Simulation summary

| Formula | Symmetry | Theory | K0 [GPa] |
|---|---|---|---|
| rhombohedral Ga₃AlBP₅ | R3m, #160 | PET-MAD-S 1.6+D3(BJ) (machine-learned potential) | 94 |
| rhombohedral Pb₃MgSe₄ | R3̄m, #166 | GFN1-xTB (tight binding) | 81 |
| tetragonal Fr₂AgYBr₂Cl₄ | I4/mmm, #139 | PBEsol | 28 |
| rhombohedral Zn₃Sn | R3̄m, #166 | PBEsol | 65 |
| orthorhombic SrCa₂As₂P | Amm2, #38 | PET-OMAD-S (machine-learned potential) | 48 |
| ZnY2ScC | P4/mmm | PBEsol | 84 |
| WRu5 | P-62m | HSE06 | 357 |
| monoclinic RbKCaSnO₄ | P2/m, #10 | MACE-MPA-0+D3(BJ) (machine-learned potential) | 78 |